First-principles data

Task: estimate the RPBE result for a tetragonal Co2GeMn2Ni2Sn(112) slab (P-4m2) (remark: on (112), next to Co, Mn and Ni).
Answer: E_ads(dissociated CO, adjacent fragments, RPBE) -0.79 eV